Ag2CdSiS4 (I-42m), (100) surface, 13.8 Å film by hybrid DFT (HSE06) => IP 6.64 eV
ZnCu2SiS3Te (010) surface (Cm), 3.8 Å film by DFT (r2SCAN) => IP 5.66 eV
InAl2P2As (P63mc), (10-10) surface, 6.9 Å film by MGGAC => IP 5.46 eV
Cs2In2As2O (C2/m), (110) surface, 12.1 Å film by DFT (r2SCAN) => IP 3.40 eV
SnGe5 (010) surface (P21/m), 6.2 Å film, hydrogen-capped by vdW-DF-cx => IP 4.56 eV
AgSrTeF (100) surface (P4/nmm), 6.4 Å film by hybrid DFT (HSE06) => IP 3.65 eV
TiMoS4 (Cm), sheet, 1 layer by DFT (LDA) => IP 6.38 eV
barium diazide (010) surface (P21/m), 6.5 Å film by DFT (LDA) => IP 5.46 eV
TiAl2SrO6 (001) surface (C2/c), 8.3 Å film by AM05 => IP 5.71 eV
SnSrF6 (001) surface (Fm-3m), 13.1 Å film by DFT (LDA) => IP 9.24 eV
MgBaPF (100) surface (P4/nmm), 8.6 Å film by hybrid DFT (HSE06) => IP 4.08 eV
titanium(II) chloride (C2/m), freestanding sheet, 2 layers by DFT (LDA) => IP 4.82 eV